Simulation summary

compound; system; theory; remark; result
amorphous indium gallium oxide with an atomic In:Ga ratio of 1:5; Ga atom (bonded to 4 O at 1.82 to 1.92 Å), melt-quench model no. 4, without defects; r2SCAN with semicore states; "such values missed their lab check; a learned potential made the glass"; ⁷¹Ga quadrupole coupling C_Q (eQV_zz/h) 27.1 MHz
amorphous gallium zinc oxide with an atomic Ga:Zn ratio of 5:1; "Ga atom (bonded to 4 O; 3.54 Å from the defect) at an O vacancy holding two H (charge 0; as two H on metals; the missing O was bonded to 3 Ga; nearest metals Ga at 1.7 Å, Ga at 1.9 Å, Ga at 2.3 Å, Ga at 3.3 Å and Ga at 3.4 Å)"; LAK on r2SCAN geometries; "such values missed their lab check; a learned potential made the glass"; ⁷¹Ga quadrupole coupling C_Q (eQV_zz/h) 12.8 MHz
a-In–Ga–Zn–O with cation ratio In:Ga:Zn = 2:3:1; "Ga atom (with a share of the trapped electrons; neighbours O at 1.87, 1.90 and 1.94 Å; nearest metal Ga at 2.44 Å; 1.76 Å from the defect) at an O vacancy (charge 0; the missing O was bonded to 1 In and 2 Ga; nearest metals Ga at 1.7 Å, Ga at 1.8 Å, In at 2.6 Å, In at 3.2 Å and Zn at 3.5 Å)"; HSE06 on r2SCAN geometries; "such values missed their lab check; a learned potential made the glass"; "⁷¹Ga quadrupole coupling C_Q (eQV_zz/h) -24.5 MHz; EFG asymmetry parameter η 0.77"
amorphous gallium zinc oxide with an atomic Ga:Zn ratio of 2:1; "Ga atom (with a share of the trapped electrons; neighbours O at 1.88, 1.99, 2.09 and 2.12 Å; nearest metal Ga at 2.52 Å; 2.5 Å from the defect) at interstitial H (charge -1; as a hydroxyl; nearest metals Ga at 2.4 Å, Ga at 2.5 Å, Ga at 2.6 Å, Ga at 2.8 Å and Zn at 3.0 Å)"; LAK on r2SCAN geometries; "such values missed their lab check; a learned potential made the glass; metals trap two of the electrons; includes a lasting rearrangement of the glass"; "⁷¹Ga quadrupole coupling C_Q (eQV_zz/h) -24.4 MHz; EFG asymmetry parameter η 0.36"
amorphous In-Ga oxide (In:Ga = 1:2); "Ga atom (neighbours O at 1.82, 1.86 and 1.92 Å; H at 1.57 Å; nearest metal Ga at 3.06 Å; 1.57 Å from the defect) at an O vacancy holding one H (charge -1; as H on metal; the missing O was bonded to 1 In and 2 Ga; nearest metals Ga at 1.8 Å, In at 2.1 Å, Ga at 2.4 Å, In at 3.0 Å and Ga at 3.6 Å)"; HSE06 on r2SCAN geometries; "such values missed their lab check; a learned potential made the glass; it may ionize in a larger cell; metals trap two of the electrons, and in HSE06 such forms are almost never as stable as charge +1"; "⁷¹Ga quadrupole coupling C_Q (eQV_zz/h) 21.5 MHz; EFG asymmetry parameter η 0.42"
amorphous gallium zinc oxide with an atomic Ga:Zn ratio of 1:1; "Ga atom (bonded to 5 O; 3.83 Å from the defect) at an O vacancy holding one H (charge -1; as H on metal; the missing O was bonded to 1 Ga and 3 Zn; nearest metals Zn at 1.7 Å, Ga at 1.7 Å, Zn at 1.8 Å, Zn at 2.1 Å and Zn at 3.7 Å)"; r²SCAN; "such values missed their lab check; a learned potential made the glass; it may ionize in a larger cell; metals trap two of the electrons"; "⁷¹Ga quadrupole coupling C_Q (eQV_zz/h) 17.5 MHz; EFG asymmetry parameter η 0.63"
a-In–Ga–Zn–O with cation ratio In:Ga:Zn = 1:4:1; "Ga atom (bonded to 5 O; 4.00 Å from the defect) at an O vacancy (charge 0; the missing O was bonded to 1 In and 2 Ga; nearest metals Ga at 1.8 Å, In at 1.8 Å, Ga at 2.6 Å, Ga at 3.3 Å and Ga at 3.3 Å)"; LAK on r2SCAN geometries; "such values missed their lab check; a learned potential made the glass"; ⁷¹Ga quadrupole coupling C_Q (eQV_zz/h) 12.6 MHz
Ga2O3 in the amorphous state; "Ga atom (neighbours O at 1.87, 1.87 and 1.87 Å; H at 1.52 Å; nearest metal Ga at 2.94 Å; 1.52 Å from the defect) at an O vacancy holding one H (charge -1; as H on metal; the missing O was bonded to 3 Ga; nearest metals Ga at 1.6 Å, Ga at 1.9 Å, Ga at 2.1 Å, Ga at 3.2 Å and Ga at 3.4 Å)"; r²SCAN; "such values missed their lab check; a learned potential made the glass; metals trap two of the electrons"; "⁷¹Ga quadrupole coupling C_Q (eQV_zz/h) -31.7 MHz; EFG asymmetry parameter η 0.79"